gaseous MoO2F, name: fluorodioxomolybdenum
functional: ωB97M-V//ωB97X-D3(BJ)
cation relaxation energy (E_relaxed − E_neutral geometry): -0.32 eV
anion relaxation energy (E_relaxed − E_neutral geometry): -0.20 eV

gaseous CuCp(PF3), name: (cyclopentadienyl)(trifluorophosphine)copper
functional: ωB97M-V//ωB97X-D3(BJ)
cation relaxation energy (E_relaxed − E_neutral geometry): -0.25 eV

gaseous BMe(OH), name: hydroxo(methyl)boron
functional: ωB97M-V//ωB97X-D3(BJ)
cation relaxation energy (E_relaxed − E_neutral geometry): -1.52 eV

gaseous SiEtF, name: ethylfluorosilicon
functional: ωB97M-V//ωB97X-D3(BJ)
cation relaxation energy (E_relaxed − E_neutral geometry): -0.30 eV
anion relaxation energy (E_relaxed − E_neutral geometry): -0.13 eV